tetragonal GeSiO4 [I41md], +1% uniaxial strain parallel to [110] by revPBE+D3(BJ) => calculated E_g (direct) 2.915 eV
O1-nickel(IV) oxide [P-3m1], (0001) in-plane biaxial strain of -0.75% by HSE06 => calculated E_g (direct) 2.640 eV
tetragonal Zn2CdTe3 [I-4m2], +4.5% [001]/[110] shear strain by PBEsol => calculated E_g (direct) 0.826 eV
BaSrHfZrO6 [Pmmm] by LAK => calculated E_g (direct) 4.234 eV
Mg5ZnS6 [C2/m], -1% uniaxial strain along [100] by HSE06@PBE => calculated E_g (direct) 3.263 eV
Pb4Nb2O9 [P-3m1], at 2 GPa by PBE => calculated E_g (direct) 2.534 eV
orthorhombic Al8As7Bi [Pmm2] by HSE06@PBE => calculated E_g (direct) 1.272 eV
hexagonal MoSeTe [P63mc], (0001) in-plane biaxial strain of +1% by GW (G0W0@PBE) => calculated E_g (direct) 1.543 eV